According to rev-vdW-DF2//r²SCAN+rVV10, the reaction Hf(NMe2)4 → Hf(NMe2)3* + NMe2* (Hf(NMe2)4 = tetrakis(dimethylamido)hafnium) at a full inhibitor layer of (dimethylamino)trimethylsilane (bound by SiMe3(NMe2) → SiC5H14N* + ½ H2; 2.2 per nm²) on bare Ru(10-10) (0.92 nm² cell) (remark: not checked against measurements; an unconfirmed saddle; its electronic state is in doubt; r2SCAN+rVV10's magnetism here may be an artefact; the inhibitors move aside, over an unknown barrier) has a ΔE_TS (vs. separated reactants) of 1.39 eV and an increase in TS energy caused by the inhibitor, relative to the uninhibited surface, each at its best site of 4.88 eV.
According to optB88-vdW//r²SCAN+rVV10, the reaction O-H* + MoO2Cl2 → O-MoO2Cl* + HCl at a full inhibitor layer of butylphosphonic acid (bound by BuPO3H2 → PC4H10O3* + H*; 2.8 per nm²), less one molecule per cell, on wurtzite-structure (B4) CoO(0001) with 5.7 bridging OH per nm², standing in for the native oxide of cobalt (1.40 nm² surface unit cell) (remark: not checked against measurements; this method nearly closes the oxide's gap) has a ΔE_TS (vs. separated reactants) of -1.38 eV, an energy barrier with respect to the adsorbed state of 0.72 eV, an increase in TS energy caused by the inhibitor, relative to the uninhibited surface, each at its best site of 0.05 eV, an adsorbed-product state energy with respect to the isolated reactants of -1.54 eV and a ΔE_r for non-interacting reactants going to non-interacting products of -1.10 eV.
According to optB88-vdW//r²SCAN+rVV10, the reaction [C6H5O]* + HfCl4 → Cl* + [C6H5O]HfCl3 at a full inhibitor layer of phenol (bound by phenol → C6H5O* + H*; 1.7 per nm²) on amorphous Si3N4 surface with 4.3 NH2 nm⁻² and 4.3 NH nm⁻² (1.16 nm² surface unit cell) (remark: not checked against measurements; its edge-sharing tetrahedra may be unusually reactive; one patch of a glass that a learned potential made; the slab has a lower form) has a ΔE_TS (vs. separated reactants) of 0.06 eV, an energy barrier with respect to the adsorbed state of 2.01 eV, an adsorbed-product state energy with respect to the isolated reactants of -0.77 eV and a ΔE_r for non-interacting reactants going to non-interacting products of 0.48 eV.
According to ωB97M-V//r²SCAN+rVV10, the reaction O-H* + MoO2Cl2 → O-MoO2Cl* + HCl at a full inhibitor layer of benzoic acid (bound by PhCOOH + OH* → C7H5O2* + H2O; 3.4 per nm²), less one molecule per cell, on amorphous SiO2 with 4.1 OH per nm² (1.45 nm² cell) (remark: not checked against measurements; one patch of a glass that a learned potential made; the slab has a lower form) has a ΔE_TS (vs. separated reactants) of 0.05 eV, an energy barrier with respect to the adsorbed state of 1.02 eV, an adsorbed-product state energy with respect to the isolated reactants of -0.12 eV and a ΔE_r for non-interacting reactants going to non-interacting products of -0.04 eV.
According to optB88-vdW//r²SCAN+rVV10, the reaction [C4H9S]* + AlCl3 → Cl* + [C4H9S]AlCl2* at a full inhibitor layer of butanethiol (bound by BuSH → C4H9S* + ½ H2; 6.1 per nm²), less one molecule per cell, on pristine W(110) (1.48 nm² surface unit cell) (remark: not checked against measurements; the reference layer relaxed to a lower form; the top may be a constrained point on the way into the layer) has a ΔE_TS (vs. separated reactants) of -0.10 eV.
At the optB88-vdW//r²SCAN+rVV10 level, the reaction MoCl5 → MoCl4* + Cl* at a full inhibitor layer of ethanol (bound by EtOH → C2H5O* + H*; 5.1 per nm²), less one molecule per cell, on clean C54-TiSi2(001) (1.57 nm² surface unit cell) (remark: not checked against measurements; the inhibitors move aside, over an unknown barrier; the slab has a lower form; the top may be a constrained point on the way into the layer) shows a ΔE_TS (vs. separated reactants) of -1.00 eV and an increase in TS energy caused by the inhibitor, relative to the uninhibited surface, each at its best site of 5.80 eV.
At the r²SCAN+rVV10 level, the reaction O-[C3H9Si]* + MoO2Cl2 → O-MoOCl2(O[C3H9Si])* at a full inhibitor layer of (dimethylamino)trimethylsilane (bound by SiMe3(NMe2) + H* → SiC3H9* + C2H7N; 3.3 per nm²), less one molecule per cell, on Si-OH/Ge-H-terminated Si0.5Ge0.5(100), every dimer having OH on its Si and H on its Ge, on alternate sides of the row (1.22 nm² surface unit cell) (remark: not checked against measurements; one random arrangement of the alloy) shows a ΔE_TS (vs. separated reactants) of 0.90 eV, an energy barrier with respect to the adsorbed state of 1.74 eV and an adsorbed-product state energy with respect to the isolated reactants of -0.35 eV.
At the rev-vdW-DF2//r²SCAN+rVV10 level, the reaction O-[C4H12NSi]* + MoO2(acac)2 → O-MoO(acac)2(O[C4H12NSi])* (MoO2(acac)2 = bis(acetylacetonato)dioxomolybdenum) at a full inhibitor layer of bis(dimethylamino)dimethylsilane (bound by SiMe2(NMe2)2 + H* → SiC4H12N* + C2H7N; 1.8 per nm²) on non-crystalline Al2O3 with 7.2 surface OH groups per square nanometer (1.11 nm² surface unit cell) (remark: not checked against measurements; one patch of a glass that a learned potential made; the slab has a lower form) shows a ΔE_TS (vs. separated reactants) of 1.91 eV and an adsorbed-product state energy with respect to the isolated reactants of -0.32 eV.
According to r²SCAN+rVV10, the reaction O-[C6H11]* + HfCl4 → O-HfCl3* + [C6H11]Cl at a full inhibitor layer of 3-hexyne (bound by hexyne + H* → C6H11*; 2.7 per nm²), less one molecule per cell, on amorphous WO3 with 4.1 × 10¹⁴ OH/cm² (model of W native oxide) (1.46 nm² surface unit cell) (remark: not checked against measurements; from a constrained structure, not a true saddle; its electronic state is in doubt; one patch of a glass that a learned potential made; other bonds change too) has a ΔE_TS (vs. separated reactants) of 1.59 eV and an energy barrier with respect to the adsorbed state of 2.62 eV.
According to rev-vdW-DF2//r²SCAN+rVV10, the reaction Ru(EtCp)2 → C14H17Ru* + H* (by C-H scission, and then H2O leaves to the gas; Ru(EtCp)2 = bis(ethylcyclopentadienyl)ruthenium) at a full inhibitor layer of pyridine (bound by pyridine → pyridine*; 1.9 per nm²) on disordered RuO2 adlayer on Ru(0001) with surface OH coverage of 3.8 per nm² (model of native RuOx on Ru) (1.57 nm² surface unit cell) (remark: not checked against measurements; its electronic state is in doubt; one patch of a glass that a learned potential made; the reference layer relaxed to a lower form) has a ΔE_TS (vs. separated reactants) of 0.27 eV, an energy barrier with respect to the adsorbed state of 1.22 eV, an increase in TS energy caused by the inhibitor, relative to the uninhibited surface, each at its best site of 0.46 eV, an adsorbed-product state energy with respect to the isolated reactants of -0.26 eV and a ΔE_r for non-interacting reactants going to non-interacting products of 0.40 eV.
At the optB88-vdW//r²SCAN+rVV10 level, the reaction Ru(EtCp)(NC4H4) → C11H12NRu* + H* (by C-H scission; Ru(EtCp)(NC4H4) = (ethylcyclopentadienyl)(pyrrolyl)ruthenium) at a full inhibitor layer of butanethiol (bound by BuSH → C4H9S* + ½ H2; 6.1 per nm²) on bare Cu(111) (1.48 nm² cell) (remark: not checked against measurements; a surface atom is drawn up, over an unknown barrier; from a constrained structure, not a true saddle) shows a ΔE_TS (vs. separated reactants) of 3.92 eV, an energy barrier with respect to the adsorbed state of 4.49 eV and an increase in TS energy caused by the inhibitor, relative to the uninhibited surface, each at its best site of 3.47 eV.
According to r²SCAN+rVV10, the reaction Mo(PhEt)2 → Mo(PhEt)* + PhEt (Mo(PhEt)2 = bis(ethylbenzene)molybdenum) on m-HfO2(-111) with surface chlorine in both bridging (6.9 nm⁻²) and terminal (2.3 nm⁻²) positions (1.31 nm² surface unit cell) (remark: this method missed its lab check on barriers; a lower path may exist; a spin crossing wasn't calculated; includes the strain of a crowded layer; the saddle may be that of another motion) has a ΔE_TS (vs. separated reactants) of 0.72 eV.
At the r²SCAN+rVV10 level, the reaction [C6H5N]H* + NiCp2 → [C6H5N]Ni(C5H5)* + CpH (NiCp2 = bis(cyclopentadienyl)nickel) at a full inhibitor layer of aniline (bound by aniline → C6H6N* + ½ H2; 4.5 per nm²), less one molecule per cell, on bare TiN(100) surface (1.78 nm² surface unit cell) (remark: not checked against measurements; a spectator ligand has slipped on or left its metal) shows a ΔE_TS (vs. separated reactants) of 2.17 eV, an energy barrier with respect to the adsorbed state of 2.86 eV and an adsorbed-product state energy with respect to the isolated reactants of 1.73 eV.
At the optB88-vdW//r²SCAN+rVV10 level, the reaction Ru(EtCp)(NC4H4) → C11H12NRu* + H* (by C-H scission; Ru(EtCp)(NC4H4) = (ethylcyclopentadienyl)(pyrrolyl)ruthenium) on bare Pt(111) (1.07 nm² cell) (remark: r2SCAN+rVV10 missed its lab check on barriers; its electronic state is in doubt) shows a ΔE_TS (vs. separated reactants) of -1.72 eV and a largest on-path barrier, referenced to a local minimum along the path of 1.04 eV.
At the r²SCAN+rVV10 level, the reaction Ru(tmm)(CO)3 → Ru(tmm)(CO)2* + CO* (Ru(tmm)(CO)3 = tricarbonyl(trimethylenemethane)ruthenium) on Mo(110) with a (2×1) array of threefold-coordinated O adatoms at a coverage of 0.5 ML (1.12 nm² surface unit cell) (remark: this method missed its lab check on barriers) shows a ΔE_TS (vs. separated reactants) of -0.46 eV.
According to HSE06-D3(BJ)//r²SCAN+rVV10, the reaction Ru(tmm)(CO)3 → Ru(tmm)(CO)2* + CO (Ru(tmm)(CO)3 = tricarbonyl(trimethylenemethane)ruthenium) at a full inhibitor layer of (dimethylamino)trimethylsilane (bound by SiMe3(NMe2) + H* → SiC3H9* + C2H7N; 2.8 per nm²), less one molecule per cell, on hydroxylated wurtzite ZnO(0001) (5.6 bridging OH/nm²) (1.44 nm² surface unit cell) (remark: not checked against measurements; from a constrained structure, not a true saddle; the polar slab has an unscreened field) has a ΔE_TS (vs. separated reactants) of 1.00 eV, an energy barrier with respect to the adsorbed state of 1.86 eV and an increase in TS energy caused by the inhibitor, relative to the uninhibited surface, each at its best site of 0.30 eV.